{"formula": "orthorhombic tritantalum pentanitride", "case": "palladium interstitial defect", "xc": "DD-RSH-CAM", "remark": "a lower state may be missing; a further charge may be stable; this method missed its lab check", "maximum stable charge state, q_max [e]": 2, "lower limit of the stable charge states [e]": 0.00}
{"formula": "monoclinic hafnium dioxide", "case": "nickel interstitial defect, total magnetic moment 0 μB for q = +2 and 1 μB for q = +1", "xc": "DD-r2SCAN", "remark": "a lower electronic state was found; such values missed their lab check", "vertical transition energy for radiative electron capture, initial charge state +2 [eV]": 2.09, "Franck-Condon photoionization energy for electron release from charge +1 [eV]": 4.88}
{"formula": "interstitial Si near the interface of HfO2/SiO2 on Si(001)", "case": "2.2 Å into the amorphous SiO2 from interface 2, the first interface of SiO2 with HfO2, bonded to 4 O at charge +2, bonded to 2 O at charge 0", "xc": "HSE06 hybrid DFT", "remark": "one site in one model; one charge is only metastable; includes a wider rearrangement of the stack; the defect moves or rebonds away from this site; not converged with the cell's size; its depth differs with its charge; this method missed its lab check; includes rebonding", "mass-weighted distortion ΔQ (+2/+1) [amu^½ Å]": 36.1}
{"formula": "MoO2(acac)2 on Mo(110) with 14.3 Al/nm² preadsorbed", "case": "1.75 nm² cell, acac: acetylacetonate", "xc": "RPBE//rev-vdW-DF2", "remark": "the same calculation in rev-vdW-DF2 missed its lab check on clean surfaces; an adsorbed state may be short-lived", "adsorption energy relative to that on the clean surface (positive = destabilized) [eV]": 0.55}
{"formula": "Nb2O5 in non-crystalline form", "case": "reaction Nb-O + H2S → Nb-SH + H-O of one molecule with one Nb-O bond, scission of a representative 1.86 Å bond, with 6 O around the attacked niobium and 2 Nb subtending 145° at the leaving oxygen", "xc": "r2SCAN+rVV10", "remark": "this method missed its lab check on reaction energies; a learned potential made the glass; other bonds change too; the search is unsure in glasses with a metal; the molecule splits at another bond first", "net reaction energy E_rxn (reference: molecule in vacuum and empty glass matrix, negative values favorable) [eV]": 0.43}
{"formula": "amorphous In-Ga mixed oxide with a molar In-to-Ga ratio of 1:5", "case": "O atom (bonded to 1 In and 2 Ga; 2.54 Å from the defect) at an O vacancy (charge 0; the missing O was bonded to 3 Ga; nearest metals Ga at 1.9 Å, Ga at 2.2 Å, Ga at 2.4 Å, Ga at 2.6 Å and Ga at 3.9 Å)", "xc": "LAK on r2SCAN geometries", "remark": "such values missed their lab check; a learned potential made the glass", "NQCC C_Q for ¹⁷O [MHz]": 5.60}
{"formula": "amorphous In-Ga-Zn oxide (In:Ga:Zn = 1:4:1)", "case": "Ga atom (bonded to 4 O at 1.83 to 1.95 Å) (the highest in coupling of 3 such), defect-free, quenched sample 7", "xc": "LAK on r2SCAN geometries", "remark": "such values missed their lab check; a learned potential made the glass", "C_Q(⁷¹Ga) [MHz]": 22.0}
{"formula": "sapphire (aluminium oxide)", "case": "complex formed by fluorine replacing oxygen and nitrogen replacing oxygen, charge +1, spin 1/2, about C1 symmetry, nucleus: O with 4 Al at 1.85 to 2.02 Å, 2.64 Å from the atom with the most spin", "xc": "HSE06 hybrid DFT", "l = 1 component of the spin population in the atom's PAW sphere [electrons]": 0.032}
{"formula": "adsorbate-free W(110)", "case": "band of the symmetric C-H stretch of CH3 bonded to C (2 modes per cell) at the reacting site after the step Ru(dmbd)(CO)3 → Ru(dmbd)(CO)2* + CO* (dmbd = 2,3-dimethylbutadiene), cell area 1.1 nm²", "xc": "r2SCAN+rVV10", "remark": "not checked against measurements; the product may have lower forms", "infrared band strength per cell for out-of-plane polarisation [km/mol]": 2.8}
{"formula": "α-Ga2O3", "sg": "R-3c", "case": "Ca on Ga's site", "xc": "HSE06 hybrid DFT", "remark": "the carriers may be the host's own; a charge may not be stable; not checked against measurements", "maximum stable charge state, q_max [e]": 2}
{"formula": "the reaction O2* → 2 O* on Ru(10-15) precovered with 2.2 tmm per nm²", "case": "1.35 nm² cell, tmm: trimethylenemethane", "xc": "rev-vdW-DF2", "remark": "this method missed its lab check on clean surfaces' barriers; counts from the reactant's rearranged layer; the search may have missed a lower arrangement of the layer; no saddle was found on the path; the clean surface's value is doubtful", "coverage-induced shift of the proposed path's energy maximum (vs. clean surface, gas-phase reference) [eV]": -0.18}
{"formula": "InGaZnO4 (indium gallium zinc oxide)", "sg": "P2/m", "case": "complex formed by magnesium replacing zinc and a zinc vacancy, cation-ordered structure, total magnetic moment 1 μB for q = -1 and 0 μB for q = -2", "xc": "r2SCAN meta-GGA", "remark": "one charge is never the lowest (negative U); such energies were too low in their lab check", "vertical transition energy for radiative electron capture, initial charge state -1 [eV]": 0.96, "Franck-Condon photoionization energy for hole release from charge -1 [eV]": 0.83}
{"formula": "amorphous In-Ga-Zn oxide (In:Ga:Zn = 3:2:1)", "case": "In atom (bonded to 5 O at 2.07 to 2.23 Å), defect-free, quenched sample 3", "xc": "r2SCAN with semicore states", "remark": "such values missed their lab check, which had only other elements; a learned potential made the glass", "indium-115 quadrupolar coupling C_Q [MHz]": 289}
{"formula": "low quartz (silicon dioxide)", "case": "complex formed by zirconium replacing silicon and the oxygen self-interstitial, lowest-energy configuration for each charge state", "xc": "HSE06 hybrid DFT", "remark": "depends on the cell's size; not checked against measurements", "pressure coefficient of the energy separation from the VBM up to the (-1/-2) level [meV/GPa]": 65, "∂(E_CBM − ε(-1/-2))/∂P [meV/GPa]": 40}
{"formula": "InP (indium(III) phosphide)", "sg": "F-43m", "case": "Ni on In's site at the In core of the 30° Shockley partial, Burgers vector 1/6⟨112⟩, line along ⟨110⟩, glide plane (111), core structure: glide set, with its core atoms paired along the line, one defect per 16.7 Å of line", "xc": "r2SCAN meta-GGA", "remark": "not checked against measurements", "0/-1 charge-state transition energy in the bulk crystal, away from the dislocation, referenced to the bulk valence band edge [eV]": 0.40}
{"formula": "amorphous In-Ga mixed oxide with a molar In-to-Ga ratio of 1:2", "case": "O atom (bonded to 3 Ga; to 1 In and 2 Ga without the defect; 2.97 Å from the defect) at an O vacancy holding one H (charge +1; as H on metal; the missing O was bonded to 3 Ga; nearest metals Ga at 1.7 Å, Ga at 1.9 Å, Ga at 2.2 Å, In at 3.2 Å and Ga at 3.7 Å)", "xc": "HSE06 on r2SCAN geometries", "remark": "such values missed their lab check; a learned potential made the glass; includes a lasting rearrangement of the glass", "NQCC C_Q for ¹⁷O [MHz]": 4.79}